Crystal & Space group & Method & Wavelength of the reflectance dip [nm] & Reflectance at the dip [%] \\
\hline
Mg2AuGa2 & C2/m, no. 12 & r²SCAN & 630 & 64 \\
Y4Pt3Ag & R-3m, no. 166 & r²SCAN & 400 & 26 \\
Ag3Bi4O12 & Im-3, no. 204 & r²SCAN & 550 & 24 \\
CaTiIr2Ga & I-4m2, no. 119 & r²SCAN & 410 & 43 \\
Cu2TiAl & Fm-3m, no. 225 & r²SCAN & 440 & 35 \\
LaAl3Ge3 & R-3, no. 148 & r²SCAN & 630 & 45 \\
YZr2Cu & P4mm & r²SCAN & 520 & 48 \\
BaMgPt2Si2 & P-3m1, no. 164 & r²SCAN & 400 & 35 \\
TiMoRe & Cmcm & r²SCAN & 440 & 55 \\
Mg3Ge2 & P4_32_12, no. 96 & r²SCAN & 720 & 62 \\
Sr2Ag3In6 & P-62m, no. 189 & r²SCAN & 480 & 57 \\
FrAuSn2 & Cmcm & r²SCAN & 490 & 42 \\
YRuRhSi2 & I-4m2, no. 119 & r²SCAN & 610 & 50 \\
cubic Laves phase YbFe2 & Fd-3m & r²SCAN & 650 & 56 \\
Sc6In2B & Fm-3m, no. 225 & r²SCAN & 490 & 42 \\
ZrNbMoIr & F-43m & r²SCAN & 660 & 57 \\
Cu3Si & Pmmn, no. 59 & r²SCAN & 600 & 36 \\
Mg3Ni4Sn2 & P-3m1, no. 164 & r²SCAN & 670 & 42 \\
La2PdIn & P4/mmm & r²SCAN & 530 & 54 \\
ScRh2Ge & P4/mmm, no. 123 & r²SCAN & 560 & 47 \\
Ca4GaP & P4/mmm, no. 123 & r²SCAN & 540 & 29 \\
Zr5Si2Bi2 & Cmce, no. 64 & r²SCAN & 450 & 41 \\
IrSnAs & P2_1/c, no. 14 & r²SCAN & 580 & 37 \\
ScNiIrSi3 & I4/mmm, no. 139 & r²SCAN & 600 & 45 \\